compound; symmetry; system; theory; result
tetragonal CuAl2Se4; I-42m; -; r²SCAN; "interband ε2 (3 eV) 0.36; interband ε2 (5 eV) 7.8"
monoclinic AgMnSnTe3; P21/m; -; r2SCAN+rVV10; "resistivity times mean free path along worst axis 107 ×10⁻¹⁶ Ω m²; spin polarisation of current 71 %"
rhombohedral FrAmO2(NO3)3; R-3c; -; r²SCAN; "other spins edge below the valence band top 0.08 eV; other spins edge above the conduction band bottom 0.83 eV"
rhombohedral Tl4La3CeS8; R-3m; -; r2SCAN+rVV10; "distance to the next valence band of its spin 1.03 eV; distance to the valence top of the other spin 1.02 eV"
triclinic In2USnCl8; P-1; 119Sn Mössbauer spectrum; r2SCAN+rVV10; "isomer shift against CaSnO3 or SnO2 (Sn) 4.31 mm/s; quadrupole splitting (Sn) 0.65 mm/s; field gradient Vzz (Sn) -7.48 ×10²¹ V/m²; field gradient's asymmetry (Sn) 0.59"
rhombohedral YAgSe2; R-3m; -; r2SCAN+rVV10; mean electron mass 0.33 electron masses
rhombohedral Na2Pd3Sn2; R-3m; -; HSE06; calculated band gap 0.00 eV
tetragonal ordered Zr0.75Ti0.25Au; P4mm; -; r²SCAN; "field gradient Vzz (Ti) 2.16 ×10²¹ V/m²; field gradient's asymmetry (Ti) 0.00; quadrupole coupling size (Ti) 12.9 MHz; highest NQR line (Ti) 2.76 MHz"